## Sc4FeAl3 (space group Im-3m)
r2SCAN results
ΔEf: -0.35 eV atom⁻¹

## TaMnAl (space group Cmcm)
r2SCAN results
ΔEf: -0.32 eV atom⁻¹